Computed values

TaTe₄ [P4/mcc] / PET-OMAD-S (machine-learned potential) / G_Hill: 21.73 GPa / VRH Young's modulus: 53.73 GPa / single-crystal elastic constant C11: 80.49 GPa / single-crystal elastic constant C12: 11.07 GPa / single-crystal elastic constant C13: 9.67 GPa / single-crystal elastic constant C33: 83.97 GPa
Hg₅S₃Te₂ [I-4m2] / Stillinger-Weber (force field) / G_Hill: 16.86 GPa / VRH Young's modulus: 45.78 GPa / single-crystal elastic constant C11: 70.99 GPa / single-crystal elastic constant C12: 39.08 GPa / single-crystal elastic constant C13: 47.38 GPa / single-crystal elastic constant C33: 74.47 GPa